Si(100)-(2×1):H with one H on each dimer atom, etch step (*Si)2(*SiH)SiF + HCl(g) → (*Si)(*SiH)SiClF + *SiH (HCl breaking the Si-Si back bond), surface unit cell of 1.18 nm² by rev-vdW-DF2//r2SCAN+rVV10 (remark: not checked against measurements) → adsorption energy before reaction (negative if bound) -0.25 eV, reaction energy referenced to the separated reactants -0.39 eV